DFT results

| Crystal | Method | Refractive index in r2SCAN | Birefringence in r2SCAN |
|---|---|---|---|
| FeSi-type RuSi | r2SCAN, on the structure from r2SCAN0, of the electrons alone, at long wavelengths | 5.836 | 0.000 |